DFT results

| formula | space group | case | method | energy of formation [eV per atom] | expt. |
|---|---|---|---|---|---|
| Cs3BO3 | P-1 | spin-paired calculation | PBE | -1.8 | - |
| AlSeI | Pmn21 | - | r2SCAN | -0.9 | - |
| CuHf2N3 | Cmcm | - | HSE06 | -1.2 | - |
| Pr4Co2O9 | P2 | - | r2SCAN+U | -2.8 | - |
| Tl3GaTe4 | I-42m | - | r2SCAN+rVV10 | -0.3 | - |
| Li5CuO3 | Cmme | - | r2SCAN | -1.7 | - |
| scheelite-type AgReO4 | - | - | r2SCAN | -1.4 | formation enthalpy = -176 kcal/mol (298 K) |
| Rb2SnBr5Cl | I4mm | - | r2SCAN+rVV10 | -1.5 | - |
| LuYFe3Co | R-3m | - | r2SCAN | -0.1 | - |
| cubic Rb2S | - | - | PBE | -1.0 | formation enthalpy = -83.2 kcal/mol (298 K) |
| SrGeO3 | R-3 | - | HSE06 | -2.2 | - |
| CsB3H8 | Cmcm | - | r2SCAN | -0.3 | - |
| CuNi3O4 | Cmmm | - | r2SCAN+U | -1.1 | - |
| KAlCr2O8 | R-3 | - | r2SCAN | -2.2 | - |
| K2LiBO3 | C2 | - | r2SCAN | -2.2 | - |
| K6RuAs4 | P63mc | - | r2SCAN | -0.5 | - |